At the GGA-PBEsol level, the (100) face of tetragonal NpCu2Ge2 (I4/mmm) (8.0 Å film) (remark: doubtful) shows a surface energy of 1.72 J/m².